Relaxed structures from a DFT study of As on Si's site at the Frank partial of vacancy type in Si (Fd-3m)

They can include metastable forms and reference structures, such as a clean host or a free molecule. Learned potentials proposed many of the starting structures, and made any amorphous part.

The defect in the dipole's cell (AsSi615, net moment 0.9 μB), relaxed in r2SCAN:
616
Lattice="21.269 -20.057 -2.2998 19.0102 20.057 1.6686 0 0 15.3992" pbc="T T T"
Si 31.866 -7.042 -0.556
Si 34.041 -6.038 -0.588
Si 34.056 -3.645 -0.613
Si 29.598 -3.133 -0.611
Si 36.289 -2.784 -0.622
Si 23.001 -13.383 -0.362
Si 23.034 -11.031 -0.366
Si 29.718 -10.593 -0.447
Si 25.262 -10.16 -0.394
Si 25.298 -7.8 -0.394
Si 20.739 -7.301 -0.358
Si 27.486 -6.791 -0.431
Si 20.728 -4.994 -0.353
Si 27.521 -4.411 -0.42
Si 22.931 -4.222 -0.362
Si 18.588 -1.137 -0.367
Si 18.445 -17.275 -0.339
Si 20.717 -16.522 -0.347
Si 20.746 -14.172 -0.342
Si 16.189 -13.323 -0.303
Si 16.202 -10.961 -0.295
Si 18.484 -10.342 -0.33
Si 18.499 -8.024 -0.337
Si 14.019 -6.884 -0.295
Si 14.034 -4.55 -0.331
Si 16.339 -4.171 -0.345
Si 22.749 -1.944 -0.293
Si 11.762 -9.719 -0.197
Si 11.73 -7.331 -0.165
Si 24.857 -1.123 -0.218
Si 7.361 -6.056 -0.086
Si 24.843 1.141 -0.132
Si 7.394 -3.638 -0.045
Si 9.663 -2.888 -0.05
Si 2.823 -0.383 0.041
Si 27.116 1.391 0.038
Si 7.312 0.439 0.128
Si 9.548 -0.348 0.239
Si 30.742 0.366 1.078
Si 32.976 -0.424 1.193
Si 30.744 -3.879 1.321
Si 32.922 -2.859 1.309
Si 13.174 -1.368 1.275
Si 39.709 -0.379 1.303
Si 37.463 0.398 1.279
Si 30.725 -6.308 1.371
Si 15.451 -1.137 1.433
Si 30.627 2.905 1.368
Si 32.895 3.656 1.365
Si 32.924 6.074 1.405
Si 26.371 -13.257 1.536
Si 26.403 -10.881 1.525
Si 28.58 -9.876 1.485
Si 28.625 -7.487 1.48
Si 24.131 -7.14 1.539
Si 26.319 -3.866 1.534
Si 15.42 1.128 1.53
Si 28.556 7.349 1.485
Si 28.523 9.738 1.517
Si 21.866 -17.287 1.575
Si 24.122 -16.49 1.568
Si 17.324 -14.123 1.613
Si 24.145 -14.127 1.56
Si 19.601 -13.421 1.588
Si 19.628 -11.082 1.59
Si 21.882 -10.315 1.564
Si 15.11 -10.1 1.638
Si 21.902 -7.982 1.563
Si 15.106 -7.755 1.625
Si 17.397 -7.245 1.591
Si 17.415 -4.948 1.581
Si 24.127 -4.81 1.554
Si 19.634 -4.231 1.575
Si 12.965 -3.657 1.593
Si 19.595 -1.926 1.569
Si 21.739 -1.16 1.625
Si 17.527 1.953 1.605
Si 26.256 4.57 1.647
Si 26.266 6.906 1.615
Si 21.8 10.358 1.65
Si 24.082 10.977 1.615
Si 24.097 13.339 1.623
Si 12.835 -10.653 1.71
Si 26.076 -1.572 1.708
Si 21.659 1.137 1.69
Si 23.786 1.936 1.725
Si 17.348 4.231 1.68
Si 23.949 4.204 1.673
Si 12.766 4.429 1.738
Si 19.548 5.009 1.67
Si 19.542 7.315 1.677
Si 14.985 7.814 1.714
Si 21.782 8.04 1.655
Si 15.02 10.174 1.715
Si 17.249 11.045 1.686
Si 17.283 13.397 1.682
Si 19.539 14.186 1.662
Si 19.569 16.536 1.667
Si 21.841 17.289 1.659
Si 8.416 -7 1.823
Si 10.66 -6.373 1.784
Si 10.661 -3.954 1.833
Si 12.795 6.808 1.753
Si 10.562 10.61 1.768
Si 3.981 -3.555 1.909
Si 6.25 -2.805 1.897
Si 3.996 2.798 1.942
Si 10.688 3.15 1.931
Si 6.229 3.66 1.933
Si 6.241 6.053 1.909
Si 8.415 7.06 1.877
Si 6.197 -0.391 2.027
Si 27.692 0.13 2.012
Si 3.961 0.405 1.978
Si 10.563 0.683 2.221
Si 29.73 -0.663 2.953
Si 12.601 -0.119 3.142
Si 34.09 0.408 3.142
Si 34.057 -3.645 3.237
Si 29.597 -3.133 3.24
Si 36.29 -2.784 3.228
Si 36.326 -0.391 3.192
Si 31.867 -7.042 3.294
Si 34.042 -6.038 3.262
Si 34.038 2.822 3.273
Si 36.307 3.571 3.262
Si 29.629 3.964 3.339
Si 31.868 7.015 3.347
Si 29.718 -10.593 3.403
Si 27.487 -6.795 3.417
Si 27.523 -4.417 3.431
Si 16.445 -1.902 3.379
Si 29.622 6.388 3.386
Si 18.445 -17.275 3.511
Si 20.717 -16.522 3.502
Si 20.746 -14.172 3.508
Si 23.001 -13.384 3.488
Si 16.19 -13.321 3.546
Si 23.033 -11.032 3.484
Si 18.486 -10.34 3.52
Si 25.261 -10.161 3.455
Si 18.501 -8.02 3.513
Si 25.298 -7.801 3.456
Si 20.743 -7.295 3.492
Si 20.732 -4.987 3.498
Si 14.033 -4.55 3.519
Si 16.339 -4.172 3.505
Si 22.938 -4.213 3.49
Si 18.587 -1.137 3.485
Si 18.524 1.163 3.536
Si 14.215 1.587 3.451
Si 25.176 7.772 3.544
Si 25.174 10.117 3.532
Si 27.448 10.669 3.46
Si 16.203 -10.959 3.555
Si 14.019 -6.885 3.555
Si 22.737 -1.929 3.563
Si 24.87 -1.16 3.642
Si 20.662 1.943 3.602
Si 27.318 3.686 3.579
Si 13.964 3.873 3.639
Si 20.64 4.248 3.594
Si 16.154 4.825 3.616
Si 22.856 4.968 3.591
Si 16.151 7.153 3.632
Si 22.886 7.267 3.578
Si 18.379 7.997 3.607
Si 18.401 10.33 3.606
Si 13.879 10.894 3.646
Si 20.656 11.097 3.58
Si 13.912 13.271 3.634
Si 20.685 13.437 3.582
Si 16.139 14.14 3.61
Si 22.962 14.139 3.557
Si 16.163 16.503 3.602
Si 18.42 17.3 3.595
Si 11.762 -9.72 3.653
Si 11.73 -7.332 3.684
As 24.808 1.16 3.725
Si 11.659 7.503 3.691
Si 11.7 9.892 3.686
Si 7.361 -6.056 3.764
Si 7.394 -3.638 3.805
Si 9.663 -2.888 3.8
Si 9.543 3.897 3.849
Si 9.557 6.327 3.8
Si 2.823 -0.383 3.891
Si 0.577 0.393 3.867
Si 27.145 1.384 3.879
Si 7.364 2.874 3.861
Si 7.312 0.438 3.978
Si 9.547 -0.348 4.089
Si 30.745 0.37 4.934
Si 32.979 -0.422 5.042
Si 13.174 -1.368 5.125
Si 37.463 0.398 5.129
Si 30.725 -6.309 5.219
Si 30.744 -3.88 5.171
Si 32.922 -2.858 5.158
Si 39.709 -0.379 5.153
Si 30.629 2.908 5.225
Si 32.898 3.657 5.216
Si 28.58 -9.876 5.334
Si 28.625 -7.487 5.329
Si 15.452 -1.137 5.284
Si 32.925 6.075 5.256
Si 28.555 7.349 5.336
Si 21.866 -17.287 5.425
Si 24.122 -16.49 5.417
Si 24.145 -14.127 5.409
Si 19.601 -13.422 5.438
Si 26.371 -13.257 5.386
Si 19.628 -11.082 5.439
Si 26.403 -10.881 5.374
Si 21.882 -10.316 5.413
Si 21.902 -7.982 5.413
Si 17.398 -7.244 5.441
Si 24.13 -7.14 5.388
Si 17.416 -4.946 5.43
Si 24.126 -4.811 5.407
Si 19.635 -4.229 5.427
Si 26.317 -3.864 5.376
Si 12.965 -3.657 5.443
Si 19.597 -1.923 5.419
Si 15.421 1.128 5.382
Si 28.524 9.738 5.366
Si 17.324 -14.123 5.463
Si 15.112 -10.097 5.487
Si 15.108 -7.752 5.474
Si 21.742 -1.159 5.493
Si 21.669 1.139 5.529
Si 17.528 1.952 5.459
Si 17.348 4.231 5.531
Si 23.948 4.205 5.511
Si 26.255 4.569 5.508
Si 19.548 5.009 5.524
Si 26.266 6.905 5.463
Si 19.542 7.315 5.528
Si 21.782 8.039 5.508
Si 21.801 10.358 5.5
Si 17.249 11.045 5.536
Si 24.082 10.977 5.465
Si 24.097 13.339 5.473
Si 17.283 13.397 5.532
Si 19.539 14.186 5.512
Si 19.569 16.536 5.517
Si 21.841 17.289 5.509
Si 12.838 -10.649 5.56
Si 10.66 -6.373 5.634
Si 26.074 -1.573 5.583
Si 12.766 4.429 5.589
Si 12.795 6.807 5.603
Si 14.985 7.814 5.565
Si 15.02 10.174 5.565
Si 10.562 10.61 5.617
Si 8.416 -7.001 5.672
Si 10.662 -3.954 5.683
Si 6.25 -2.805 5.747
Si 23.792 1.941 5.68
Si 8.415 7.059 5.727
Si 3.981 -3.555 5.758
Si 3.961 0.405 5.828
Si 3.996 2.798 5.792
Si 10.688 3.149 5.781
Si 6.229 3.66 5.783
Si 6.242 6.053 5.758
Si 6.198 -0.392 5.877
Si 27.688 0.13 5.881
Si 10.563 0.683 6.071
Si 29.73 -0.669 6.797
Si 36.326 -0.391 7.042
Si 12.6 -0.119 6.992
Si 34.091 0.409 6.994
Si 31.866 -7.042 7.143
Si 34.041 -6.038 7.111
Si 34.057 -3.644 7.087
Si 29.596 -3.136 7.089
Si 36.289 -2.784 7.077
Si 34.038 2.822 7.124
Si 36.307 3.571 7.112
Si 16.448 -1.901 7.229
Si 29.629 3.976 7.19
Si 29.627 6.394 7.237
Si 31.871 7.02 7.198
Si 23.001 -13.383 7.337
Si 23.033 -11.031 7.334
Si 29.718 -10.594 7.253
Si 25.262 -10.16 7.304
Si 25.297 -7.8 7.305
Si 20.739 -7.3 7.342
Si 27.485 -6.791 7.265
Si 20.728 -4.994 7.348
Si 27.518 -4.412 7.281
Si 22.931 -4.222 7.342
Si 18.59 -1.137 7.337
Si 14.214 1.587 7.302
Si 27.448 10.668 7.31
Si 18.445 -17.275 7.361
Si 20.717 -16.522 7.352
Si 20.746 -14.172 7.358
Si 16.189 -13.322 7.396
Si 16.202 -10.96 7.404
Si 18.484 -10.342 7.37
Si 18.499 -8.023 7.363
Si 14.02 -6.883 7.405
Si 14.034 -4.549 7.369
Si 16.34 -4.171 7.355
Si 22.748 -1.944 7.42
Si 18.538 1.163 7.385
Si 27.326 3.678 7.432
Si 20.646 4.244 7.443
Si 22.864 4.96 7.445
Si 22.889 7.259 7.427
Si 25.177 7.77 7.396
Si 25.175 10.114 7.381
Si 20.656 11.097 7.43
Si 20.685 13.436 7.432
Si 22.962 14.138 7.407
Si 18.42 17.3 7.445
Si 11.763 -9.718 7.503
Si 11.731 -7.33 7.534
Si 24.854 -1.12 7.495
Si 20.681 1.939 7.456
Si 13.965 3.873 7.489
Si 16.154 4.824 7.466
Si 16.152 7.152 7.482
Si 11.659 7.503 7.541
Si 18.38 7.997 7.458
Si 11.7 9.892 7.536
Si 18.401 10.33 7.456
Si 13.879 10.894 7.496
Si 13.912 13.271 7.484
Si 16.139 14.14 7.46
Si 16.163 16.503 7.452
Si 7.361 -6.057 7.614
Si 9.663 -2.888 7.65
Si 24.843 1.143 7.588
Si 7.394 -3.639 7.655
Si 2.823 -0.384 7.741
Si 0.577 0.393 7.717
Si 27.118 1.389 7.744
Si 7.364 2.874 7.711
Si 9.543 3.896 7.699
Si 9.557 6.326 7.65
Si 7.312 0.438 7.828
Si 9.548 -0.348 7.939
Si 30.741 0.367 8.782
Si 32.976 -0.423 8.891
Si 30.743 -3.88 9.021
Si 32.921 -2.858 9.008
Si 13.175 -1.368 8.975
Si 39.709 -0.379 9.003
Si 37.463 0.398 8.979
Si 30.725 -6.309 9.069
Si 15.453 -1.137 9.133
Si 30.626 2.908 9.072
Si 32.894 3.657 9.066
Si 32.925 6.075 9.106
Si 26.371 -13.256 9.235
Si 26.403 -10.88 9.224
Si 28.579 -9.875 9.183
Si 28.623 -7.485 9.178
Si 24.131 -7.14 9.239
Si 26.318 -3.861 9.231
Si 15.425 1.128 9.229
Si 28.556 7.351 9.186
Si 28.524 9.739 9.217
Si 21.866 -17.287 9.275
Si 24.122 -16.489 9.267
Si 17.324 -14.123 9.313
Si 24.145 -14.127 9.259
Si 19.6 -13.422 9.288
Si 19.628 -11.083 9.289
Si 21.882 -10.316 9.263
Si 15.112 -10.097 9.337
Si 21.902 -7.983 9.263
Si 15.108 -7.752 9.324
Si 17.398 -7.244 9.291
Si 17.416 -4.946 9.281
Si 24.129 -4.813 9.256
Si 19.635 -4.229 9.277
Si 12.965 -3.657 9.292
Si 19.601 -1.923 9.271
Si 21.742 -1.152 9.337
Si 17.533 1.951 9.306
Si 26.268 6.903 9.315
Si 21.801 10.355 9.349
Si 24.083 10.975 9.315
Si 24.097 13.338 9.323
Si 12.838 -10.649 9.41
Si 26.072 -1.574 9.421
Si 21.693 1.147 9.387
Si 17.351 4.23 9.38
Si 23.948 4.187 9.367
Si 12.766 4.429 9.439
Si 26.252 4.569 9.353
Si 19.552 5.006 9.373
Si 19.544 7.312 9.377
Si 14.985 7.814 9.415
Si 21.784 8.036 9.356
Si 15.02 10.173 9.415
Si 17.249 11.045 9.386
Si 17.283 13.397 9.382
Si 19.539 14.185 9.362
Si 19.569 16.536 9.367
Si 21.841 17.289 9.359
Si 8.416 -7.001 9.522
Si 10.66 -6.373 9.484
Si 10.662 -3.954 9.533
Si 23.832 1.918 9.486
Si 12.795 6.807 9.453
Si 10.562 10.61 9.467
Si 3.981 -3.555 9.608
Si 6.25 -2.806 9.597
Si 3.996 2.798 9.642
Si 10.688 3.15 9.631
Si 6.229 3.659 9.633
Si 6.241 6.053 9.608
Si 8.415 7.059 9.576
Si 6.197 -0.392 9.727
Si 27.686 0.132 9.726
Si 3.961 0.405 9.678
Si 10.564 0.683 9.921
Si 29.724 -0.668 10.647
Si 12.601 -0.118 10.842
Si 34.089 0.408 10.842
Si 34.056 -3.644 10.936
Si 29.596 -3.134 10.939
Si 36.289 -2.784 10.927
Si 36.325 -0.391 10.891
Si 31.866 -7.042 10.993
Si 34.041 -6.038 10.961
Si 34.037 2.822 10.973
Si 36.306 3.571 10.961
Si 29.627 3.975 11.037
Si 31.871 7.02 11.047
Si 29.717 -10.591 11.102
Si 27.486 -6.793 11.116
Si 27.52 -4.415 11.13
Si 16.447 -1.902 11.079
Si 14.217 1.587 11.15
Si 29.627 6.393 11.085
Si 18.445 -17.275 11.211
Si 20.717 -16.522 11.202
Si 20.746 -14.172 11.208
Si 23.001 -13.384 11.187
Si 16.189 -13.322 11.246
Si 23.033 -11.032 11.183
Si 18.484 -10.342 11.219
Si 25.262 -10.161 11.155
Si 18.499 -8.023 11.212
Si 25.298 -7.801 11.155
Si 20.739 -7.3 11.192
Si 20.73 -4.993 11.198
Si 14.034 -4.55 11.219
Si 16.339 -4.171 11.205
Si 22.931 -4.219 11.19
Si 18.588 -1.137 11.185
Si 18.535 1.163 11.235
Si 25.177 7.77 11.245
Si 25.175 10.115 11.232
Si 27.448 10.668 11.159
Si 16.202 -10.96 11.254
Si 14.019 -6.884 11.255
Si 22.752 -1.94 11.262
Si 24.858 -1.114 11.338
Si 20.677 1.935 11.3
Si 27.324 3.675 11.277
Si 13.966 3.873 11.338
Si 20.648 4.241 11.294
Si 16.155 4.824 11.315
Si 22.865 4.96 11.29
Si 16.153 7.151 11.331
Si 22.888 7.258 11.278
Si 18.381 7.996 11.307
Si 18.402 10.329 11.306
Si 13.879 10.895 11.345
Si 20.657 11.095 11.28
Si 13.911 13.271 11.334
Si 20.685 13.435 11.282
Si 16.139 14.14 11.31
Si 22.962 14.138 11.256
Si 16.163 16.503 11.302
Si 18.42 17.3 11.295
Si 11.762 -9.718 11.352
Si 11.73 -7.331 11.384
Si 24.836 1.151 11.43
Si 11.659 7.503 11.39
Si 11.7 9.893 11.385
Si 7.361 -6.057 11.464
Si 7.394 -3.639 11.505
Si 9.663 -2.888 11.5
Si 9.543 3.897 11.549
Si 9.556 6.327 11.5
Si 2.823 -0.384 11.591
Si 0.577 0.393 11.567
Si 27.112 1.387 11.591
Si 7.364 2.874 11.561
Si 7.313 0.438 11.677
Si 9.548 -0.348 11.788
Si 30.74 0.367 12.628
Si 32.975 -0.423 12.741
Si 13.174 -1.368 12.825
Si 37.462 0.398 12.829
Si 30.725 -6.309 12.92
Si 30.744 -3.88 12.87
Si 32.921 -2.858 12.858
Si 39.708 -0.379 12.852
Si 30.626 2.907 12.919
Si 32.894 3.657 12.915
Si 28.579 -9.875 13.034
Si 28.623 -7.485 13.03
Si 15.451 -1.137 12.983
Si 32.925 6.075 12.955
Si 28.556 7.351 13.035
Si 21.866 -17.287 13.124
Si 24.122 -16.489 13.117
Si 24.145 -14.127 13.109
Si 19.6 -13.422 13.137
Si 26.371 -13.256 13.086
Si 19.628 -11.083 13.139
Si 26.403 -10.88 13.074
Si 21.882 -10.316 13.113
Si 21.902 -7.983 13.112
Si 17.397 -7.244 13.14
Si 24.13 -7.14 13.088
Si 17.416 -4.946 13.13
Si 24.129 -4.812 13.103
Si 19.635 -4.229 13.125
Si 26.319 -3.861 13.079
Si 12.965 -3.657 13.142
Si 19.601 -1.924 13.119
Si 15.423 1.128 13.081
Si 28.524 9.738 13.066
Si 17.323 -14.123 13.162
Si 15.111 -10.097 13.187
Si 15.108 -7.753 13.174
Si 21.744 -1.153 13.18
Si 21.691 1.146 13.233
Si 17.53 1.951 13.155
Si 17.351 4.23 13.23
Si 23.947 4.187 13.215
Si 26.252 4.569 13.198
Si 19.552 5.006 13.221
Si 26.267 6.903 13.164
Si 19.544 7.313 13.227
Si 21.784 8.036 13.206
Si 21.801 10.355 13.2
Si 17.249 11.045 13.235
Si 24.083 10.976 13.165
Si 24.097 13.338 13.173
Si 17.283 13.397 13.232
Si 19.539 14.185 13.211
Si 19.569 16.536 13.217
Si 21.841 17.289 13.208
Si 12.838 -10.649 13.259
Si 10.66 -6.373 13.334
Si 26.074 -1.574 13.264
Si 23.83 1.919 13.331
Si 12.766 4.429 13.288
Si 12.795 6.807 13.303
Si 14.985 7.814 13.264
Si 15.02 10.174 13.264
Si 10.562 10.611 13.317
Si 8.416 -7.001 13.372
Si 10.662 -3.954 13.383
Si 6.25 -2.805 13.447
Si 8.415 7.061 13.426
Si 3.981 -3.555 13.458
Si 3.961 0.405 13.527
Si 3.996 2.799 13.492
Si 10.688 3.149 13.48
Si 6.229 3.66 13.483
Si 6.241 6.054 13.458
Si 6.198 -0.391 13.576
Si 27.687 0.133 13.572
Si 10.562 0.683 13.77
Si 29.725 -0.667 14.496
Si 36.324 -0.391 14.742
Si 12.599 -0.119 14.692
Si 34.088 0.408 14.692
Si 34.037 2.821 14.822
Si 36.306 3.571 14.811
Si 16.446 -1.902 14.929
Si 29.629 3.975 14.886
Si 29.627 6.393 14.934
Si 31.871 7.02 14.897
Si 14.213 1.587 15
Si 27.448 10.668 15.009
Si 18.533 1.163 15.085
Si 20.675 1.939 15.143
Si 27.325 3.679 15.123
Si 20.645 4.244 15.144
Si 22.864 4.96 15.137
Si 22.888 7.26 15.13
Si 25.177 7.771 15.093
Si 25.175 10.116 15.082
Si 20.656 11.097 15.129
Si 20.685 13.436 15.131
Si 22.962 14.139 15.106
Si 18.419 17.3 15.144
Si 13.964 3.873 15.188
Si 16.154 4.825 15.164
Si 16.152 7.152 15.181
Si 11.659 7.503 15.24
Si 18.38 7.997 15.156
Si 11.7 9.893 15.236
Si 18.401 10.33 15.156
Si 13.879 10.894 15.195
Si 13.911 13.271 15.184
Si 16.138 14.14 15.16
Si 16.163 16.503 15.152
Si 9.556 6.327 15.349
Si 0.577 0.393 15.417
Si 7.364 2.874 15.411
Si 9.543 3.897 15.399
